Calculated properties

Calculations on wurtzite AlN with Mg on 25% of the cation sites and Ta on 12.5% of the cation sites ((0001) film at +3% biaxial strain, one quasi-random Al30Mg12Ta6N48 cell, uniform polarization reversal through the layered hexagonal structure) with HSE06 on r²SCAN+rVV10 geometries yield a calculated energy band gap (at the transition state) of 1.75 eV.

With HSE06 on r²SCAN+rVV10 geometries, we obtain for wurtzite AlN with Sc on 8.33% of the cation sites (stress-free, one quasi-random Al44Sc4N48 cell) (remark: this method missed its lab check) a calculated energy band gap (counting any defect levels) of 5.48 eV.

Calculations on the 180° polarization domain wall on the (010) plane of orthorhombic ZrO2 (space group No. 29, Pca2_1) (with the tetragonal pattern reversed and the polar layers in register, which is locally Pbca, strained across the polar axis by 0% along a and +1.5% along b) with r²SCAN+rVV10 (remark: not checked against measurements) yield a calculated energy band gap (of a single domain, on the supercell's k-mesh) of 4.39 eV, a calculated energy band gap (with the walls, on the supercell's k-mesh) of 4.27 eV, a VBM shift relative to a single domain of -0.01 eV and a conduction band minimum relative to that of a single domain of -0.12 eV.

Calculations on AlN in the NaCl (B1) structure containing 4.17% lutetium on the metal sites (stress-free, one quasi-random Al46Lu2N48 cell) with DFT (LDA) (remark: the same calculation in HSE06 missed its lab check) yield a calculated energy band gap (counting any defect levels) of 3.94 eV.

With HSE06 on r²SCAN+rVV10 geometries, we obtain for orthorhombic antipolar ZrO2 (space group No. 61, Pbca) containing titanium on 18.8% of its cation sites (stress-free, one quasi-random Zr26Ti6O64 cell) (remark: not checked against measurements) a calculated energy band gap (counting any defect levels) of 4.30 eV.

With HSE06 on r²SCAN+rVV10 geometries, we obtain for Ca-substituted m-phase HfO2 (P21/c) with a Ca cation fraction of 6.25% and a compensating O-vacancy fraction of 3.12% (clamped to the polar phase's (111) plane at +2% biaxial strain, in its own lowest orientation, one quasi-random Hf30Ca2O62 cell) (remark: not checked against measurements) a calculated energy band gap (counting any defect levels) of 5.09 eV.

Calculations on a van der Waals stack of 5 MoS2 monolayers in AbA-BcB-AbA-BaB-AcA registry (sites lettered from the bottom, anions in capitals) with r²SCAN+rVV10 (remark: not checked against measurements) yield a calculated energy band gap of 1.11 eV.

With DFT-r2SCAN, we obtain for monoclinic HfO2 (P21/c) (clamped to the polar phase's (001) plane at -2% biaxial strain, in its own lowest orientation) (remark: not checked against measurements) a calculated energy band gap of 4.64 eV.

With HSE06 on r²SCAN+rVV10 geometries, we obtain for the polar Pca2₁ phase of Hf0.5Zr0.5O2 with 12.5 cat.% Fe and compensating vacancies on 3.12% of O sites (stress-free, one quasi-random Hf14Zr14Fe4O62 cell) (remark: not checked against measurements) a calculated energy band gap (counting any defect levels) of 3.61 eV.

With HSE06 on r²SCAN+rVV10 geometries, we obtain for the Ruddlesden–Popper (RP) compound Sr2ZrO4 ((001) film at 0% biaxial strain, space group P42/ncm) (remark: not checked against measurements) a calculated energy band gap of 4.95 eV.

Calculations on Ho-substituted m-phase Hf0.5Zr0.5O2 (P21/c) with a Ho cation fraction of 6.25% and a compensating O-vacancy fraction of 1.56% (stress-free, one quasi-random Hf15Zr15Ho2O63 cell) with DFT-r2SCAN (remark: not checked against measurements; 4f levels left out) yield a calculated energy band gap (counting any defect levels) of 4.19 eV.

With DFT-PBEsol, we obtain for Zn and Zr co-doped wurtzite AlN (8.33% and 8.33% of cation sites, respectively) ((0001) film at -2% biaxial strain, one quasi-random Al40Zn4Zr4N48 cell) (remark: the same calculation in HSE06 missed its lab check) a calculated energy band gap (counting any defect levels) of 2.39 eV.

Calculations on Hf0.5Zr0.5O2 + 18.8 at.% Yb (cation basis), orthorhombic Pbca, antipolar, with 4.69% of O sites empty to balance the dopant charge (stress-free, one quasi-random Hf13Zr13Yb6O61 cell) with DFT-r2SCAN (remark: not checked against measurements; a more distorted form of the stress-free antipolar phase is lower; 4f levels left out) yield a calculated energy band gap (counting any defect levels) of 4.22 eV.

Calculations on wurtzite Al0.67Sc0.33N with Mg on 4.17% of the cation sites and O on 4.17% of the anion sites (stress-free, one quasi-random Al30Sc16Mg2N46O2 cell) with DFT-PBEsol (remark: the same calculation in HSE06 missed its lab check) yield a calculated energy band gap (counting any defect levels) of 3.05 eV.

With HSE06 on r²SCAN+rVV10 geometries, we obtain for the polar Pca2₁ phase of ZrO2 with 6.25 cat.% Y and compensating vacancies on 1.56% of O sites ((111) film at -2% biaxial strain, one quasi-random Zr30Y2O63 cell, lowest unconstrained path found for polarization reversal in 32 formula units) a calculated energy band gap (at the transition state) of 5.19 eV.

Calculations on wurtzite AlN with Lu on 8.33% of the cation sites (stress-free, one quasi-random Al44Lu4N48 cell) with DFT-r2SCAN (remark: the same calculation in HSE06 missed its lab check) yield a calculated energy band gap (counting any defect levels) of 4.42 eV.

With DFT-PBEsol, we obtain for layered hexagonal (held flat) Al0.67Sc0.33N with La on 8.33% of the cation sites (clamped to the wurtzite phase's (0001) plane at +1% biaxial strain, one quasi-random Al28Sc16La4N48 cell) (remark: the same calculation in HSE06 missed its lab check) a calculated energy band gap (counting any defect levels) of 1.08 eV.

Calculations on tetragonal (P42/nmc) ZrO2 with Ce on 6.25% of the cation sites, with the dopants filling adjacent cation planes in turn, normal to the polar phase's c axis (stress-free, Zr30Ce2O64 cell) with DFT-HSE06 (remark: not checked against measurements) yield a calculated energy band gap (counting any defect levels) of 4.31 eV.

With r²SCAN+rVV10, we obtain for the 180° domain wall on (100) in tetragonal PbTiO3 (at +1% biaxial strain across the polar axis) (remark: not checked against measurements) a calculated energy band gap (of a single domain, on the supercell's k-mesh) of 2.03 eV, a calculated energy band gap (with the walls, on the supercell's k-mesh) of 2.12 eV, a VBM shift relative to a single domain of -0.04 eV and a conduction band minimum relative to that of a single domain of 0.05 eV.

With HSE06 on r²SCAN+rVV10 geometries, we obtain for (Y, Nb) co-doped monoclinic Hf0.5Zr0.5O2 (P21/c) with 12.5% Y and 12.5% Nb on the cation sites (stress-free, one quasi-random Hf12Zr12Y4Nb4O64 cell) (remark: not checked against measurements) a calculated energy band gap (counting any defect levels) of 4.38 eV.

With DFT-HSE06, we obtain for monoclinic (P21/c) ZrO2 with Sr on 6.25% of the cation sites and Mo on 6.25% of the cation sites (stress-free, one quasi-random Zr28Sr2Mo2O64 cell) (remark: not checked against measurements) a calculated energy band gap (counting any defect levels) of 3.70 eV.

Calculations on aluminum- and fluorine-doped TiO2 anatase (1 Al in place of titanium and 1 F in place of oxygen in 8 formula units) (lowest arrangement found, stress-free, space group Cm) with r²SCAN+rVV10 (remark: not checked against measurements) yield a calculated energy band gap of 2.53 eV.

With HSE06 on r²SCAN+rVV10 geometries, we obtain for antipolar o-HfO2 (Pbca) with uncompensated V_O on 1.56% of O sites (clamped to the polar phase's (001) plane at +2% biaxial strain, in its own lowest orientation, Hf32O63 cell) (remark: not checked against measurements) a calculated energy band gap (counting any defect levels) of 2.65 eV.

With HSE06 on r²SCAN+rVV10 geometries, we obtain for rutile TiO2 with 1 Mg for Ti and 1 interstitial Mg in 8 formula units (lowest arrangement found, stress-free, space group P1) (remark: not checked against measurements) a calculated energy band gap of 4.24 eV.

With HSE06 on r²SCAN+rVV10 geometries, we obtain for the polar Pca2₁ phase of ZrO2 with 6.25 cat.% Al and compensating vacancies on 1.56% of O sites (clamped to the polar phase's (001) plane at 0% biaxial strain, in its own lowest orientation, one quasi-random Zr30Al2O63 cell) (remark: not checked against measurements) a calculated energy band gap (counting any defect levels) of 5.15 eV.

Calculations on polar orthorhombic (Pca21) ZrO2 with Ca on 3.12% of the cation sites and compensating vacancies on 1.56% of the O sites (clamped to the polar phase's (111) plane at 0% biaxial strain, in its own lowest orientation, one quasi-random Zr31CaO63 cell) with HSE06 on r²SCAN+rVV10 geometries (remark: not checked against measurements) yield a calculated energy band gap (counting any defect levels) of 5.02 eV.

Calculations on GaN in the NaCl (B1) structure with 18.8% zirconium on the metal sites and compensating metal vacancies on 6.25% of them (stress-free, one quasi-random Ga36Zr9N48 cell) with HSE06 on r²SCAN+rVV10 geometries (remark: this method missed its lab check) yield a calculated energy band gap (counting any defect levels) of 2.96 eV.

Calculations on In-substituted wurtzite Al0.75Sc0.25N (2.08% cation-site substitution) (stress-free, one quasi-random Al35Sc12InN48 cell) with DFT-HSE06 (remark: this method missed its lab check) yield a calculated energy band gap (counting any defect levels) of 4.86 eV.

With HSE06 on r²SCAN+rVV10 geometries, we obtain for tetragonal (P42/nmc) ZrO2 with Gd on 12.5% of the cation sites and compensating vacancies on 3.12% of the O sites (clamped to the polar phase's (001) plane at -2% biaxial strain, in its own lowest orientation, one quasi-random Zr28Gd4O62 cell) (remark: not checked against measurements; 4f levels left out) a calculated energy band gap (counting any defect levels) of 5.52 eV.

With HSE06 on r²SCAN+rVV10 geometries, we obtain for the polar Pca2₁ phase of Hf0.5Zr0.5O2 with 3.12 cat.% Sr and compensating vacancies on 1.56% of O sites ((001) film at +2% biaxial strain, one quasi-random Zr16Hf15SrO63 cell) (remark: not checked against measurements) a calculated energy band gap (counting any defect levels) of 5.03 eV.

With HSE06 on r²SCAN+rVV10 geometries, we obtain for wurtzite AlN with O on 6.25% of the anion sites and compensating vacancies on 2.08% of the cation sites (stress-free, Al47N45O3 cell) (remark: this method missed its lab check) a calculated energy band gap (counting any defect levels) of 4.64 eV.

Calculations on the rutile phase of TiO2 ((111) film clamped to the lattice of RhO2, space group C2/m) with r²SCAN+rVV10 (remark: not checked against measurements; its symmetry isn't settled) yield a calculated energy band gap of 2.25 eV.